First-principles data

## V_O defect in amorphous In-Ga oxide, In/Ga = 1/1, sample-averaged, EF = CBM, ½O2 reference
HSE06 (relaxed in HSE06) results
remark: a learned potential made the glass; not checked against measurements
E_form (q = +2, most stable site): 2.00 eV
E_form (q = 0, most stable site): 2.41 eV

## lone copper adatom at an A step on Cu(111) whose edge has tin in every second site
RPBE results
remark: the same calculation in r2SCAN+rVV10 missed its lab check on barriers; the adatom is metastable, as it's lower once it enters or rearranges the surface; the added element's arrangement is assumed
activation energy for adatom hopping on the upper terrace: 0.061 eV
barrier to adatom hopping along the ascending step edge, on the lower terrace side: 0.217 eV
energy barrier for an adatom at the upper step edge to hop down to the lower terrace: 0.459 eV
excess energy of the hop-down transition state over the terrace-hop transition state: 0.445 eV
step-descent barrier by exchange, from the upper step edge: 0.196 eV
step-edge (Ehrlich–Schwoebel) barrier for interlayer exchange, descent saddle minus terrace saddle: 0.181 eV

## amorphous WO3 with 4.1 × 10¹⁴ OH/cm² (model of W native oxide), reaction O-H* + Ru(C6H6)(chd) → O-Ru(C6H6)(chd·H)* (Ru(C6H6)(chd) = (benzene)(1,3-cyclohexadiene)ruthenium), supercell area 1.46 nm², p_gas = 10 Pa
transition-state theory on HSE06-D3(BJ)//r²SCAN+rVV10 results
remark: r2SCAN+rVV10 missed its lab check on sticking probabilities; a lower path may exist; one patch of a glass that a learned potential made; the saddle may be that of another motion
activation energy of the reaction from the adsorbed state, from the local Arrhenius slope at 250 °C: 0.04 eV
common logarithm of the forward reaction rate coefficient (per second, from the adsorbed state) at 250 °C: 12.3
decadic logarithm of the reverse reaction rate constant, k in s⁻¹, at 250 °C: 10.5
base-10 logarithm of the per-site forward rate in s⁻¹ at 250 °C, assuming no reverse reaction: 4.1

## wz-GaN with a cation-site Gd concentration of 33.3%, (0001) layer biaxially strained by -1%, one quasi-random Ga32Gd16N48 structure, one polar domain
PBEsol results
remark: not checked against measurements
e33 piezoelectric coefficient: 1.33 C/m²
e31 piezoelectric coefficient: -0.68 C/m²
e15 piezoelectric coefficient: -0.44 C/m²
e31,f piezoelectric coefficient of a substrate-clamped film: -1.38 C/m²

## gas-phase electron-impact dissociative ionization InCl2(OH2) + e⁻ → H2O⁺ + InCl2 + 2e⁻
B2GP-PLYP-D3(BJ)//ωB97X-D3(BJ) results
remark: not checked against measurements
thermochemical threshold Eth(0 K): 13.06 eV

## COS adsorbed on the bare (0001) facet of Ru, coverage 0.99 per nm², reacted: split into CO (on Ru) and S (on Ru), 1 S-C bond opened
r²SCAN+rVV10 results
remark: this method missed its lab check; other products may be lower
reaction energy for chemisorption from the gas, with reaction at the surface (negative = exothermic): -4.41 eV

## c-silicon, complex of nitrogen at a substitutional site and the oxygen interstitial, charge 0, spin 1/2, about C1 symmetry, nucleus: Si with 4 Si at 2.35 to 2.36 Å, 5.81 Å from the atom with the most spin
r²SCAN on HSE06 geometries results
remark: the isotropic part lacks core polarization
²⁹Si isotropic hyperfine coupling constant: -18.7 MHz
anisotropic HF interaction constant b for ²⁹Si (defined by A∥ = a + 2b): -2.07 MHz

## Si3H8(a) + I(a) → SiH3SiH2SiH2(a) + HI(a) on Mo3Si(110) (Si-terminated)
rev-vdW-DF2 results
remark: this method missed its lab check
activation energy Ea (reference: reactants adsorbed separately): 1.16 eV

## a-SiO2 with OH coverage of 4.1 nm⁻², Cl atom (bonded to Si; accepting an H bond from O; one of 2 alike) of intact adsorbed SiCl2, θ = 0.69 nm⁻²
HSE06 ΔSCF on r²SCAN+rVV10 geometries results
remark: not checked against measurements; one small patch, and a learned potential made the glass; the surface is metastable, as it has a lower form; at best metastable, as a reacted form is lower
Cl 2p3/2 binding energy minus that of Cl bonded to Si in gaseous SiCl2: -1.30 eV

## wurtzite AlN [P63mc], Be on Al's site next to a vacancy of Al, net spin 1 μB at charge +1 and 0 μB at charge 0, in a metastable form at charge 0
HISS results
remark: the same atoms are lower as another defect; such values missed their lab check
FWHM at 0 K of the luminescence from electron capture by a centre of charge +1: 0.61 eV
FWHM at 0 K of the luminescence from hole capture by a centre of charge 0: 0.57 eV

## gas-phase reaction W(CO)5(PH3) → W(CO)4(PH3) + CO
PBE0-D3(BJ) results
remark: this method missed its lab check
enthalpy of bond dissociation at 298 K: 202.2 kJ mol⁻¹
entropy change of the reaction at 298 K and 1 bar: 168 J/(mol K)

## gas-phase reaction Nb(NtBu)(NMe2)3 → Nb(NtBu)H(NMe2)2 + MeN=CH2
PBE0-D3(BJ) results
size of the imaginary frequency along the reaction coordinate at the transition state: 129 cm⁻¹
interatomic distance between carbon and hydrogen in the transition state, for the bond that breaks: 2.137 Å
interatomic distance between niobium and nitrogen in the transition state, for the bond that breaks: 2.465 Å
Nb···H separation in the TS structure for the nascent bond: 1.869 Å

## gaseous WI, name: tungsten monoiodide
ωB97M-V//ωB97X-D3(BJ) results
remark: a ground state's spin is unsure
anion energy change on optimisation from the neutral molecule's geometry: -0.09 eV

## melt-quenched amorphous InGaZnO4 (quench rate 270 K/ps), In atom (bonded to 6 O at 2.10 to 2.30 Å), undefected host, quenched structure no. 3
r2SCAN results
remark: such values missed their lab check, which had only other elements; a learned potential made the glass
indium-115 quadrupolar coupling C_Q: -94 MHz
ηQ: 0.59

## Rh thermal ALD on Rh(111) with an (EtCp)Rh(cod)–N2O pulse sequence, doses: 10 Pa for 2 s then 100 Pa for 10 s, with 5 s purges, cod: 1,5-cyclooctadiene
a mean-field microkinetic model on optB88-vdW//rev-vdW-DF2 (worse than guessing on published processes) results
remark: this model missed its lab check; the model has no sink for the precursor's carbon, so any that stays limits growth
low-temperature edge of the ALD window for temperatures scanned from 50 to 400 °C: 250 °C

## a free-standing (010) film of 2 cation layers cut from antipolar orthorhombic (Pbca) ZrO2, indexed on a 10.1 × 5.3 × 5.1 Å cell, bare
r²SCAN+rVV10 results
remark: not checked against measurements; the film left that phase as it relaxed, and what it became depends on the search
avg. cation Bader charge, cation layer no. 1 from surface, avg. of both faces: 2.58 e